MEAM (force field) run on Ni₅FeCo₄ (P4/mmm, No. 123) finished: lowest optical phonon at the zone centre (negative if imaginary) = 89.21 cm⁻¹